CdMnCr₄S₈ (F4̄3m) by HSE06 -> calculated E_g^dir 2.05 eV
β-lead monoxide, Au incorporated on the Pb sublattice (Au_Pb) by the study of a defect (r2SCAN+rVV10, along one configuration coordinate) -> FWHM of the defect emission band at room temperature 0.58 eV, Huang–Rhys parameter S of the defect center 37.3
Si19Te8 (R3c), As on Te's site by the study of a defect (r2SCAN, against HSE06's band edges) -> formation energy of the defect with the Fermi level at mid-gap, under growth conditions that favour it -0.07 eV
Ni₇Pt₄ (P1̄), (12̄0) surface by r²SCAN -> surface energy γ 1.8 J m-2
BaAg₂Sn₂ (I4/mmm), (101) surface by r²SCAN -> surface energy γ 0.7 J m-2
TaNiP (Pnma), (210) surface by r²SCAN -> E_ads(O) from r2SCAN -0.92 eV, E_ads(C) from r2SCAN 2.11 eV, r2SCAN adsorption energy of C relative to that of O 3.031 eV
cubic double perovskite Ba₂YIrO₆ by r²SCAN -> K_0 153 GPa
Sr3Cu4Ag4 (Immm) by r²SCAN -> calculated band gap 0.0 eV
InGaSe₃ (P6₁) by HSE06 -> net magnetic moment μ 0.0 μB per atom
BaSm₂Te₄ (Pnma) by r²SCAN -> G 20 GPa, modulus of elasticity 51 GPa
NaGdTi₂O₆ (Pmn2₁), neutral Ti vacancy (V_Ti), under titanium-rich conditions by r2SCAN+U -> defect formation enthalpy ΔH_f 13.7 eV
GaAl₁₅Si₈Se₈ (C2) by r2SCANh -> ΔE_f -0.4 eV/atom
RbNdS₂ (R3̄m), neutral S vacancy (V_S) by r2SCAN+rVV10 (remark: 4f moments left out) -> change in net magnetic moment per vacancy 0.98 Bohr magnetons
AgZnGaS₃ (I4̄2d) by r2SCAN+rVV10 -> ΔE_f -0.7 eV/atom
Fe2Al3 (I4/mmm) by OFR2 (remark: the magnetic order is undecided) -> largest atomic magnetic moment 0.09 Bohr magnetons, saturation magnetisation μ_0M_s 0.03 T, Fermi-level spin polarization magnitude 37 %, ferromagnetic stabilization energy relative to the lowest competing magnetic order 0.0 meV per magnetic atom
Fe₃Al₈ (C2/c) by r²SCAN -> transport spin polarisation P_t (negative for minority spin) 0.00 %, smallest principal value of the plasma frequency tensor 1.18 eV, free-carrier plasma frequency along the direction where it is highest 1.66 eV, resistivity–mean free path product 57.0 10⁻¹⁶ Ω m², (ρλ)_min (best transport axis) 45.5 10⁻¹⁶ Ω m², product of bulk resistivity and mean free path along the least favourable axis 78.8 10⁻¹⁶ Ω m²
titanite (calcium titanium silicate) (C2/c) by r²SCAN -> D_calc 3.54 g/cm³, E_compound − E_competing phases -28 meV atom⁻¹, E_coh per atom 6.53 eV/atom [observed: density = 3.5 g/cm³ (titanite)]
AgGa₂₄B₇N₃₂ (P1) by r²SCAN -> ΔE_f -0.5 eV/atom
UAlGe₂ (P4/mmm) by r²SCAN -> largest atomic magnetic moment 1.88 Bohr magnetons, saturation magnetisation μ_0M_s 0.00 T, Fermi-level spin polarization magnitude 0.00 %, ferromagnetic stabilization energy relative to the lowest competing magnetic order -85 meV per magnetic atom
Cu₇Ag (Pmmm) by RPBE (remark: +0.26 eV on another face) -> E_ads of OH (RPBE) -0.05 eV
Mg₈ZnN₆ (P6₃/mcm), Li incorporated on the Zn sublattice (Li_Zn) by the study of a defect (r2SCAN, against HSE06's band edges) -> formation energy of the defect with the Fermi level at mid-gap, under growth conditions that favour it 1.81 eV
Sr₂CrO₅ (C2/m) by r2SCAN+U -> ΔE_f -2.6 eV/atom
Ba9Sc2Si6O24 (R-3), (10-11) surface by r²SCAN -> E_vac − E_VBM 4.8 eV
Sb2Si3O9 (P63/m) by r2SCAN, of the electrons alone, at long wavelengths -> double refraction 0.073, n 1.791